Simulation summary

a-Ga-Zn-O (cation ratio Ga:Zn = 1:5), Zn atom (bonded to 5 O; 3.03 Å from the defect) at an O vacancy (charge +2; the missing O was bonded to 4 Zn; nearest metals Zn at 1.9 Å, Zn at 2.0 Å, Zn at 2.3 Å, Zn at 2.4 Å and Ga at 2.9 Å); HSE06 on r2SCAN geometries (remark: such values missed their lab check; a learned potential made the glass); C_Q(⁶⁷Zn): -20.6 MHz